With HSE06+SOC, we obtain for In0.4375Al0.5625As0.5625P0.4375/InP grown on GaP0.4375Sb0.5625(001) a valence band offset (In0.4375Al0.5625As0.5625P0.4375 relative to InP) of -0.045 eV and a calculated Eg(InP) of 1.403 eV. With a dielectric-dependent hybrid+SOC, we obtain for K0.5Ag0.5NbO3/Ba0.5Sr0.5TiO3 on Ba0.5Sr0.5TiO3(001) a valence band offset (K0.5Ag0.5NbO3 relative to Ba0.5Sr0.5TiO3) of 0.060 eV, a calculated Eg(K0.5Ag0.5NbO3) of 2.721 eV and a calculated Eg(Ba0.5Sr0.5TiO3) of 3.286 eV. With a dielectric-dependent hybrid+SOC, we obtain for LaScO3/PbSn0.5Zr0.5O3 grown on BaSnO3(001) a valence band offset (LaScO3 relative to PbSn0.5Zr0.5O3) of -0.636 eV, a calculated Eg(LaScO3) of 6.044 eV and a calculated Eg(PbZr0.5Sn0.5O3) of 3.336 eV. Calculations on GaSb/In0.6875Al0.25Ga0.0625P0.375Sb0.625 on InAs(110) with HSE06+SOC yield a valence band offset (GaSb relative to In0.6875Al0.25Ga0.0625P0.375Sb0.625) of 0.328 eV and a calculated Eg(GaSb) of 0.619 eV. With HSE06+SOC, we obtain for Ga0.875Al0.125N/Ga0.5Al0.5N grown on GaN(0001) (remark: this method failed a lab check: barrier for holes) a valence band offset (Ga0.875Al0.125N relative to Ga0.5Al0.5N) of 0.228 eV. With HSE06+SOC, we obtain for Sn0.03125Ge0.96875/Al0.375Ga0.625P0.5Sb0.5 grown on GaAs(110) a valence band offset (Sn0.03125Ge0.96875 relative to Al0.375Ga0.625P0.5Sb0.5) of 0.475 eV, a calculated Eg(Ge0.96875Sn0.03125) of 0.579 eV and a calculated Eg(Al0.375Ga0.625P0.5Sb0.5) of 1.083 eV. With HSE06+SOC, we obtain for InSb0.3125P0.6875/Ga0.0625In0.9375As grown on GaSb(001) a valence band offset (InSb0.3125P0.6875 relative to Ga0.0625In0.9375As) of 0.093 eV and a calculated Eg(In0.9375Ga0.0625As) of 0.241 eV. Calculations on KTaO3/Ba0.5Pb0.5Hf0.75Ti0.25O3 grown on Ba0.5Pb0.5Hf0.75Ti0.25O3(001) with a dielectric-dependent hybrid+SOC yield a valence band offset (KTaO3 relative to Ba0.5Pb0.5Hf0.75Ti0.25O3) of -0.383 eV, a calculated Eg(KTaO3) of 3.545 eV and a calculated Eg(Ba0.5Pb0.5Hf0.75Ti0.25O3) of 3.719 eV. With a dielectric-dependent hybrid+SOC, we obtain for β-Ga2O3/β-In0.5Al1.5O3 grown on β-In0.5Al1.5O3(010) (remark: this method failed a lab check: barrier for holes) a valence band offset (β-Ga2O3 relative to β-In0.5Al1.5O3) of 0.249 eV. With a dielectric-dependent hybrid+SOC, we obtain for Na0.5K0.5NbO3/LaSc0.25Al0.75O3 grown on LSAT(001) a valence band offset (Na0.5K0.5NbO3 relative to LaSc0.25Al0.75O3) of 0.010 eV, a calculated Eg(K0.5Na0.5NbO3) of 3.191 eV and a calculated Eg(LaAl0.75Sc0.25O3) of 5.935 eV. Calculations on ZnSe0.5625S0.4375/GaAs grown on GaAs(110) with HSE06+SOC yield a valence band offset (ZnSe0.5625S0.4375 relative to GaAs) of -1.118 eV, a calculated Eg(ZnS0.4375Se0.5625) of 2.427 eV and a calculated Eg(GaAs) of 1.304 eV. Calculations on SrZr0.25Ti0.75O3/Na0.5Ag0.5NbO3 on NdGaO3(001) with a dielectric-dependent hybrid+SOC yield a valence band offset (SrZr0.25Ti0.75O3 relative to Na0.5Ag0.5NbO3) of -0.896 eV, a calculated Eg(SrZr0.25Ti0.75O3) of 3.825 eV and a calculated Eg(Na0.5Ag0.5NbO3) of 2.391 eV.